Calculated properties

SrI2·6H2O (No. 150)
functional: r2SCAN+rVV10
average Bader volume of Sr: 16.7 Å3
average Bader volume of O: 18.3 Å3
average Bader volume of H: 2.5 Å3
average Bader volume of I: 51.1 Å3

PbC12N4H10Cl2 (No. 2)
functional: r2SCAN+rVV10
average Bader volume of Pb: 23.6 Å3
average Bader volume of C: 10.3 Å3
average Bader volume of N: 15.7 Å3
average Bader volume of H: 6.6 Å3
average Bader volume of Cl: 33.8 Å3

V-Ni compound V3Ni5 (No. 65)
functional: DFT-r2SCAN
average Bader volume of V: 9.8 Å3
average Bader volume of Ni: 12.2 Å3

monoclinic rubidium dihydrogen phosphate (No. 14)
functional: DFT-r2SCAN
average Bader volume of Rb: 27.0 Å3
average Bader volume of H: 1.2 Å3
average Bader volume of P: 2.9 Å3
average Bader volume of O: 18.3 Å3

ordered TiIn0.5Ga0.5 (No. 123)
functional: DFT-r2SCAN
average Bader volume of Ti: 13.0 Å3
average Bader volume of In: 22.5 Å3
average Bader volume of Ga: 20.4 Å3

Pt2CeGeSi (No. 129)
functional: DFT-r2SCAN
average Bader volume of Ce: 19.6 Å3
average Bader volume of Pt: 22.8 Å3
average Bader volume of Ge: 15.1 Å3
average Bader volume of Si: 12.0 Å3

MgWO3(TeO3) (R3)
functional: r2SCAN+rVV10
average Bader volume of Mg: 4.5 Å3
average Bader volume of W: 9.3 Å3
average Bader volume of Te: 17.1 Å3
average Bader volume of O: 15.5 Å3

YbZn2P2O8 (No. 2)
functional: DFT-r2SCAN
average Bader volume of Yb: 14.7 Å3
average Bader volume of Zn: 11.0 Å3
average Bader volume of P: 2.8 Å3
average Bader volume of O: 15.3 Å3